First-principles data

formula; case; functional; remark; Zn 2p XPS binding energy shift vs. the mean over Zn atoms in the defect-free film [eV]
amorphous InGaZnO4; "Zn atom (with a share of the trapped electrons; neighbours O at 1.94, 1.99 and 1.99 Å; nearest metal In at 2.58 Å; 2.2 Å from the defect) at an O vacancy with one H 2.7 Å away (charge -1; as H on metal; the missing O was bonded to 1 In and 3 Zn; the metals nearest to the vacant site are In at 1.4 Å, Zn at 2.2 Å, Zn at 2.4 Å, Zn at 3.0 Å and In at 3.2 Å)"; r2SCAN ΔSCF; "not checked against measurements; a learned potential made the glass; metals trap two of the electrons, and in HSE06 such forms are almost never as stable as charge +1; includes a lasting rearrangement of the glass; without the cell's charged background, about 0.2 eV higher per unit of positive charge"; -0.54
amorphous oxide with a metal composition of In:Ga:Zn = 1:1:2; "Zn atom (neighbours O at 1.94, 1.98 and 2.08 Å; H at 1.66 Å; nearest metal Zn at 2.68 Å; 1.66 Å from the defect) at an O vacancy holding one H (charge +1; as H on metal; the missing O was bonded to 1 In and 2 Zn; nearest metals Zn at 1.9 Å, Zn at 1.9 Å, In at 2.8 Å, Ga at 3.2 Å and Ga at 3.4 Å)"; LAK ΔSCF on r2SCAN geometries; "not checked against measurements; a learned potential made the glass; without the cell's charged background, about 0.2 eV higher per unit of positive charge"; 0.54